Simulation summary

Q: What does r2SCAN give for an In atom (bonded to 4 O and 1 H; to 5 O without the defect; 1.80 Å from the defect) at an O vacancy with one H 2.1 Å away (charge -1; as H on metal; the missing O was bonded to 1 In and 3 Zn; the metals nearest to the vacant site are Zn at 1.6 Å, Zn at 1.9 Å, In at 2.0 Å, Zn at 2.7 Å and Zn at 3.3 Å) in amorphous InGaZnO_x (In/Ga/Zn molar ratio 3/1/1) (remark: not checked against measurements; a learned potential made the glass; it may ionize in a larger cell; metals trap two of the electrons, and in HSE06 such forms are almost never as stable as charge +1; without the cell's charged background, about 0.2 eV higher per unit of positive charge; with the core hole its sign may differ)?
A: The initial-state chemical shift of the In 1s binding energy from its mean in the defect-free film is 0.59 eV and the initial-state In 1s core-level shift (CLS) from the same atom's binding energy in the pristine structure is 0.16 eV.

Q: What does r2SCAN give for an In atom (with a share of the trapped electrons; neighbours O at 2.08, 2.15 and 2.16 Å; nearest metal In at 2.83 Å; 4.87 Å from the defect) at interstitial H (charge -1; as a hydroxyl; nearest metals Zn at 2.4 Å, In at 2.7 Å, In at 2.8 Å, In at 2.8 Å and Ga at 3.4 Å) in amorphous In-Ga-Zn oxide (In:Ga:Zn = 4:2:3) (remark: not checked against measurements; a learned potential made the glass; it may ionize in a larger cell; metals trap two of the electrons, and in HSE06 such forms are almost never as stable as charge +1; includes a lasting rearrangement of the glass; without the cell's charged background, about 0.2 eV higher per unit of positive charge; with the core hole its sign may differ)?
A: The initial-state chemical shift of the In 1s binding energy from its mean in the defect-free film is 0.14 eV and the initial-state In 1s core-level shift (CLS) from the same atom's binding energy in the pristine structure is 0.00 eV.

Q: What does r2SCAN give for an In atom (bonded to 4 O; to 5 O without the defect; 2.31 Å from the defect) at an O vacancy (charge +2; the missing O was bonded to 2 In and 2 Zn; nearest metals Zn at 2.1 Å, In at 2.2 Å, In at 2.3 Å, Zn at 2.4 Å and Zn at 3.2 Å) in amorphous InGaZnO_x (In/Ga/Zn molar ratio 5/1/6) (remark: not checked against measurements; a learned potential made the glass; without the cell's charged background, about 0.2 eV higher per unit of positive charge; with the core hole its sign may differ)?
A: The initial-state chemical shift of the In 1s binding energy from its mean in the defect-free film is 0.47 eV and the initial-state In 1s core-level shift (CLS) from the same atom's binding energy in the pristine structure is 0.53 eV.

Q: What does r2SCAN give for an In atom (bonded to 5 O; to 6 O without the defect; 2.36 Å from the defect) at an O vacancy (charge +2; the missing O was bonded to 2 In and 2 Zn; nearest metals Zn at 2.3 Å, In at 2.3 Å, In at 2.4 Å, Zn at 2.9 Å and Zn at 3.2 Å) in amorphous In-Ga-Zn oxide (In:Ga:Zn = 1:1:2) (remark: not checked against measurements; a learned potential made the glass; includes a lasting rearrangement of the glass; without the cell's charged background, about 0.2 eV higher per unit of positive charge; with the core hole its sign may differ)?
A: The initial-state chemical shift of the In 1s binding energy from its mean in the defect-free film is 0.14 eV and the initial-state In 1s core-level shift (CLS) from the same atom's binding energy in the pristine structure is 0.72 eV.

Task: estimate the r2SCAN result for an In atom (bonded to 6 O; 3.57 Å from the defect) at an O vacancy (charge +2; the missing O was bonded to 1 In and 2 Ga; nearest metals Ga at 1.9 Å, In at 2.0 Å, Ga at 2.2 Å, In at 2.9 Å and Ga at 3.6 Å) in amorphous InGaZnO_x (In/Ga/Zn molar ratio 2/3/1) (remark: not checked against measurements; a learned potential made the glass; includes a lasting rearrangement of the glass; without the cell's charged background, about 0.2 eV higher per unit of positive charge; with the core hole its sign may differ).
Answer: initial-state chemical shift of the In 1s binding energy from its mean in the defect-free film 0.31 eV and initial-state In 1s core-level shift (CLS) from the same atom's binding energy in the pristine structure 0.05 eV

Task: estimate the r2SCAN result for an In atom (bonded to 5 O; 3.54 Å from the defect) at an O vacancy holding one H (charge +1; as H on metal; the missing O was bonded to 2 In and 1 Ga; nearest metals Ga at 1.9 Å, In at 2.1 Å, In at 2.2 Å, In at 3.4 Å and In at 3.6 Å) in amorphous In-Ga oxide (In:Ga = 2:1) (remark: not checked against measurements; a learned potential made the glass; without the cell's charged background, about 0.2 eV higher per unit of positive charge; with the core hole its sign may differ).
Answer: initial-state chemical shift of the In 1s binding energy from its mean in the defect-free film 0.63 eV and initial-state In 1s core-level shift (CLS) from the same atom's binding energy in the pristine structure 0.06 eV

Task: estimate the r2SCAN result for an In atom (bonded to 5 O and 1 H; to 6 O without the defect; 1.97 Å from the defect) at an O vacancy holding one H (charge +1; as H on metal; the missing O was bonded to 1 In, 2 Ga and 1 Zn; nearest metals Ga at 1.8 Å, Zn at 1.8 Å, In at 2.2 Å, Ga at 2.9 Å and In at 3.7 Å) in amorphous InGaZnO_x (In/Ga/Zn molar ratio 2/1/1) (remark: not checked against measurements; a learned potential made the glass; without the cell's charged background, about 0.2 eV higher per unit of positive charge; with the core hole its sign may differ).
Answer: initial-state chemical shift of the In 1s binding energy from its mean in the defect-free film 0.48 eV and initial-state In 1s core-level shift (CLS) from the same atom's binding energy in the pristine structure 0.24 eV

Q: What does r2SCAN give for an In atom (neighbours O at 2.10, 2.16, 2.19 and 2.20 Å; H at 1.80 Å; nearest metal Zn at 3.10 Å; 1.8 Å from the defect) at an O vacancy with one H 3.7 Å away (charge +1; as H on metal; the missing O was bonded to 3 In and 2 Zn; the metals nearest to the vacant site are Zn at 2.2 Å, In at 2.2 Å, In at 2.3 Å, In at 2.5 Å and Zn at 2.5 Å) in amorphous InGaZnO_x (In/Ga/Zn molar ratio 2/1/3) (remark: not checked against measurements; a learned potential made the glass; without the cell's charged background, about 0.2 eV higher per unit of positive charge; with the core hole its sign may differ)?
A: The initial-state chemical shift of the In 1s binding energy from its mean in the defect-free film is 0.16 eV and the initial-state In 1s core-level shift (CLS) from the same atom's binding energy in the pristine structure is 0.07 eV.

Task: estimate the r2SCAN result for an In atom (bonded to 6 O; 3.99 Å from the defect) at an O vacancy (charge 0; the missing O was bonded to 2 In and 2 Ga; nearest metals Ga at 1.3 Å, In at 1.9 Å, In at 2.2 Å, Ga at 2.6 Å and Ga at 3.6 Å) in amorphous indium gallium oxide with an atomic In:Ga ratio of 1:1 (remark: not checked against measurements; a learned potential made the glass; with the core hole its sign may differ).
Answer: initial-state chemical shift of the In 1s binding energy from its mean in the defect-free film 0.28 eV and initial-state In 1s core-level shift (CLS) from the same atom's binding energy in the pristine structure -0.02 eV

Q: What does r2SCAN give for an In atom (with a share of the trapped electrons; neighbours O at 2.15, 2.26, 2.27, 2.31 and 2.49 Å; nearest metal Zn at 2.87 Å; 2.91 Å from the defect) at interstitial H (charge -1; as a hydroxyl; nearest metals Zn at 2.3 Å, Zn at 2.4 Å, In at 2.5 Å, Zn at 2.7 Å and Ga at 2.8 Å) in amorphous In-Ga-Zn oxide (In:Ga:Zn = 5:1:3) (remark: not checked against measurements; a learned potential made the glass; the structure isn't a minimum in HSE06; it may ionize in a larger cell; metals trap two of the electrons, and in HSE06 such forms are almost never as stable as charge +1; includes a lasting rearrangement of the glass; without the cell's charged background, about 0.2 eV higher per unit of positive charge; with the core hole its sign may differ)?
A: The initial-state chemical shift of the In 1s binding energy from its mean in the defect-free film is 0.24 eV and the initial-state In 1s core-level shift (CLS) from the same atom's binding energy in the pristine structure is 0.16 eV.

Q: What does r2SCAN give for an In atom (bonded to 5 O; 2.56 Å from the defect) at interstitial H (charge -1; as a hydroxyl; nearest metals In at 2.4 Å, In at 2.5 Å, In at 2.6 Å, Zn at 2.6 Å and In at 2.9 Å) in amorphous indium zinc oxide with an atomic In:Zn ratio of 2:1 (remark: not checked against measurements; a learned potential made the glass; the structure isn't a minimum in HSE06; it may ionize in a larger cell; metals trap two of the electrons, and in HSE06 such forms are almost never as stable as charge +1; includes a lasting rearrangement of the glass; without the cell's charged background, about 0.2 eV higher per unit of positive charge; with the core hole its sign may differ)?
A: The initial-state chemical shift of the In 1s binding energy from its mean in the defect-free film is 0.07 eV and the initial-state In 1s core-level shift (CLS) from the same atom's binding energy in the pristine structure is 0.08 eV.

Q: What does r2SCAN give for an In atom (bonded to 6 O; 2.51 Å from the defect) at interstitial H (charge -1; as a hydroxyl; nearest metals In at 2.5 Å, In at 2.5 Å, In at 2.6 Å, In at 2.8 Å and In at 3.2 Å) in amorphous indium gallium oxide with an atomic In:Ga ratio of 3:1 (remark: not checked against measurements; a learned potential made the glass; metals trap two of the electrons, and in HSE06 such forms are almost never as stable as charge +1; includes a lasting rearrangement of the glass; without the cell's charged background, about 0.2 eV higher per unit of positive charge; with the core hole its sign may differ)?
A: The initial-state chemical shift of the In 1s binding energy from its mean in the defect-free film is -0.14 eV and the initial-state In 1s core-level shift (CLS) from the same atom's binding energy in the pristine structure is -0.06 eV.

Task: estimate the r2SCAN result for an In atom (with a share of the trapped electrons; neighbours O at 2.11, 2.23, 2.23, 2.28 and 2.42 Å; nearest metal In at 3.22 Å; 1.95 Å from the defect) at an O vacancy (charge 0; the missing O was bonded to 4 In; nearest metals In at 1.8 Å, In at 1.9 Å, In at 2.2 Å, In at 2.9 Å and In at 3.5 Å) in amorphous In2O3 (remark: not checked against measurements; a learned potential made the glass; it may ionize in a larger cell; with the core hole its sign may differ).
Answer: initial-state chemical shift of the In 1s binding energy from its mean in the defect-free film 0.20 eV and initial-state In 1s core-level shift (CLS) from the same atom's binding energy in the pristine structure 0.42 eV

Task: estimate the r2SCAN result for an In atom (bonded to 6 O; to 5 O without the defect; 2.49 Å from the defect) at interstitial H (charge +1; as a hydroxyl; nearest metals In at 2.5 Å, In at 2.5 Å, In at 2.6 Å, In at 2.7 Å and In at 3.5 Å) in amorphous indium zinc oxide with an atomic In:Zn ratio of 1:2 (remark: not checked against measurements; a learned potential made the glass; includes a lasting rearrangement of the glass; without the cell's charged background, about 0.2 eV higher per unit of positive charge; with the core hole its sign may differ).
Answer: initial-state chemical shift of the In 1s binding energy from its mean in the defect-free film -0.20 eV and initial-state In 1s core-level shift (CLS) from the same atom's binding energy in the pristine structure -0.29 eV

Q: What does r2SCAN give for an In atom (bonded to 6 O; 3.05 Å from the defect) at an O vacancy with one H 3.6 Å away (charge -1; as H on metal; the missing O was bonded to 3 In and 1 Ga; the metals nearest to the vacant site are Zn at 1.5 Å, Ga at 1.6 Å, In at 2.5 Å, Zn at 2.8 Å and Zn at 3.5 Å) in amorphous InGaZnO_x (In/Ga/Zn molar ratio 3/1/2) (remark: not checked against measurements; a learned potential made the glass; it may ionize in a larger cell; metals trap two of the electrons, and in HSE06 such forms are almost never as stable as charge +1; without the cell's charged background, about 0.2 eV higher per unit of positive charge; with the core hole its sign may differ)?
A: The initial-state chemical shift of the In 1s binding energy from its mean in the defect-free film is -0.17 eV and the initial-state In 1s core-level shift (CLS) from the same atom's binding energy in the pristine structure is -0.24 eV.

Q: What does r2SCAN give for an In atom (bonded to 6 O; 3.60 Å from the defect) at an O vacancy (charge +2; the missing O was bonded to 4 In; nearest metals In at 2.3 Å, In at 2.5 Å, In at 2.5 Å, In at 3.1 Å and In at 3.6 Å) in amorphous InGaZnO_x (In/Ga/Zn molar ratio 10/1/1) (remark: not checked against measurements; a learned potential made the glass; without the cell's charged background, about 0.2 eV higher per unit of positive charge; with the core hole its sign may differ)?
A: The initial-state chemical shift of the In 1s binding energy from its mean in the defect-free film is -0.14 eV and the initial-state In 1s core-level shift (CLS) from the same atom's binding energy in the pristine structure is 0.14 eV.